Simulation summary

At the RPBE//r2SCAN+rVV10 level, the etch step CCl4(g) → CCl3 (on 1 Si) + Cl (on 1 Si), where the CCl3 is held only through its Cl, with no bond from its C to the surface (CCl4 breaking its C-Cl bond) on bare 4H-SiC (112̄0) slab (1.07 nm² cell) (remark: not checked against measurements) shows a reaction barrier with respect to the adsorbed reactant of 0.02 eV, an energy of the TS referenced to the separated reactants of 0.20 eV and an overall activation energy, taken as the largest climb from any state to a later one of 0.20 eV.